r²SCAN run on ordered W0.75Mo0.25(0001) surface (R-3m), 5.5 Å thick film finished: near-Fermi-level density of states (DOS, window half-width ≈ 0.2 eV) = 0.838 states/eV per atom
LDA run on ferrite (Fe), (001) surface plane, 14.2 Å thick film finished: near-Fermi-level density of states (DOS, window half-width ≈ 0.2 eV) = 1.168 states/eV per atom, near-EF spin polarization = -3.69 %, largest on-site spin moment = 3.053 Bohr magnetons